DFT results

We ran r²SCAN on hexagonal Zr5Pb3Sn (#193) and found that its real dielectric function ε_1(633 nm) is 2.9 and its imaginary permittivity ε″ at 633 nm is 20.
When tetragonal Hf2WNi (#123) is calculated with r²SCAN, the real dielectric function ε_1(633 nm) is -3.0 and the imaginary permittivity ε″ at 633 nm is 21.
When tetragonal Ba2Pt3AuGe4 (#115) is calculated with r²SCAN, the real dielectric function ε_1(633 nm) is -8.6 and the imaginary permittivity ε″ at 633 nm is 17.
When tetragonal La4NbN5 (#79) is calculated with r²SCAN, the real dielectric function ε_1(633 nm) is 3.2 and the imaginary permittivity ε″ at 633 nm is 2.0.
We ran r²SCAN on orthorhombic TaWNi6 (#25) and found that its real dielectric function ε_1(633 nm) is 11 and its imaginary permittivity ε″ at 633 nm is 35.
When MnFe2Pt (I4/mmm) is calculated with r²SCAN, the real dielectric function ε_1(633 nm) is 4.0 and the imaginary permittivity ε″ at 633 nm is 27.
We ran r²SCAN on orthorhombic Ca4PtCu3 (#25) and found that its real dielectric function ε_1(633 nm) is -5.6 and its imaginary permittivity ε″ at 633 nm is 13.
We ran r²SCAN on orthorhombic CaMgPtIn (#36) and found that its real dielectric function ε_1(633 nm) is -8.2 and its imaginary permittivity ε″ at 633 nm is 12.
When orthorhombic CaZn2GaGe (#44) is calculated with r²SCAN, the real dielectric function ε_1(633 nm) is 8.9 and the imaginary permittivity ε″ at 633 nm is 23.
When tetragonal Y2MgPd3Al4 (#115) is calculated with r²SCAN, the real dielectric function ε_1(633 nm) is -9.6 and the imaginary permittivity ε″ at 633 nm is 8.6.
We ran r²SCAN+rVV10 on BiPdTe (Pmn21) and found that its real dielectric function ε_1(633 nm) is 0.27 and its imaginary permittivity ε″ at 633 nm is 25.
When cubic RhPd3 (#221) is calculated with r²SCAN, the real dielectric function ε_1(633 nm) is -20 and the imaginary permittivity ε″ at 633 nm is 23.
When Y2Si (P-62m) is calculated with r²SCAN, the real dielectric function ε_1(633 nm) is 7.4 and the imaginary permittivity ε″ at 633 nm is 19.
When monoclinic Hf2Ni3Cu2 (#12) is calculated with r²SCAN, the real dielectric function ε_1(633 nm) is -5.2 and the imaginary permittivity ε″ at 633 nm is 18.
We ran r²SCAN+rVV10 on 1T-tantalum diselenide and found that its real dielectric function ε_1(633 nm) is -1.1 and its imaginary permittivity ε″ at 633 nm is 4.7.
We ran r²SCAN on tetragonal Ca2Ni3CuGa4 (#115) and found that its real dielectric function ε_1(633 nm) is -8.0 and its imaginary permittivity ε″ at 633 nm is 14.